First-principles data

HSE06 run on Cl_O defect in amorphous InGaZnO₄ with a low mass density of 5.53 g cm⁻³, ½Cl₂ and ½O₂ reservoirs, electron chemical potential at the CBM, O site with Ga/Zn/In bonds of 1.85/1.93/2.14 Å in the defect-free cell (remark: a learned potential made the glass; not checked against measurements; one site in one model; includes a lasting rearrangement of the glass) finished: formation energy (charge +1) = 1.11 eV
r2SCAN+rVV10 run on HfO₂ with the monoclinic P21/c structure, Yb acceptors on 18.8% of the cation sublattice, O-site vacancies (4.69%) providing charge compensation, σ = 0, single SQS configuration, Hf₂₆Yb₆O₆₁ finished: mean Born effective charge of Yb = 3.81 e, mean Born effective charge of Hf = 5.03 e, mean Born effective charge of O = -2.52 e
HSE06 run on N-for-O substitutional defect in an m-HfO₂(010) MIM capacitor (Mo(110) electrodes, excess O of 5.6 × 10¹⁴ atoms/cm²), 1.7 Å from the terminating plane of the electrode at interface 1, local bonding 2 Hf + 1 Mo, density per area 9.4×10¹³ cm⁻² (remark: one site in one model; only its sign was checked against measurements) finished: shift of the electron barrier (positive if the effective work function rises) = 0.05 eV
r2SCAN+rVV10 run on SiO₂ (amorphous, dried, strained and exposed Si, free OH: 1.4/nm²), C atom (bonded to 2 H, O and C) of intact adsorbed EtOH, 0.69 nm⁻² coverage (remark: one small patch, and a learned potential made the glass; the surface is metastable, as it has a lower form) finished: bond length C-H = 1.09 Å, bond length C-O = 1.48 Å, bond length C-C = 1.50 Å, height above the adsorbate-free surface's top heavy atom = 0.6 Å
r²SCAN run on amorphous In-Ga-Zn oxide (In:Ga:Zn = 2:1:1), Zn atom (bonded to 4 O; 2.82 Å from the defect) at interstitial H (charge -1; as a hydroxyl; nearest metals Ga at 2.3 Å, Zn at 2.5 Å, In at 2.7 Å, In at 2.8 Å and Zn at 2.8 Å) (remark: not checked against measurements; a learned potential made the glass; it may ionize in a larger cell; metals trap two of the electrons, and in HSE06 such forms are almost never as stable as charge +1; includes a lasting rearrangement of the glass; without the cell's charged background, about 0.2 eV higher per unit of positive charge; with the core hole its sign may differ) finished: initial-state Zn 1s binding-energy shift (relative to its element's mean in the defect-free film) = 0.15 eV, initial-state Zn 1s binding-energy shift (relative to the same atom without the defect) = 0.11 eV
B3LYP-D4/C-PCM run on the second intermediate in the aqueous cleavage of the Si-Si bond of SiH2F-SiH3 (a cluster model of silicon) by OH⁻, 3 further explicit waters, etchant at 1 mol/L, associative path; at this point: with the bond broken and a new group on the center finished: Si-Si distance (bond to the leaving group) = 4.159 Å, Si-O distance (new bond) = 1.622 Å, angle between the new bond and the bond to the leaving group = 43 degrees
PBEsol run on interstitial N at the Σ3 (111)[11̄0] symmetric tilt grain boundary in IrAl with the CsCl structure, 1 solute atom per 0.62 nm² (remark: not checked against measurements; the fracture surfaces are metastable) finished: Rice-Wang change in the work of separation per solute atom (negative if embrittling) (solute at its most stable site on either fracture surface) = -0.46 eV
rev-vdW-DF2 run on elementary step CH₃CO* + O* → CH₂CO* + OH* on Ru(101̄5) finished: C-H distance in the transition state (breaking bond) = 1.45 Å, H-O distance in the transition state (forming bond) = 1.31 Å, magnitude of the transition state's imaginary frequency (rigid slab) = 1592 cm-1, net Bader charge on the adsorbate in the transition state = -1.52 e, zero-point correction to the forward barrier = -0.17 eV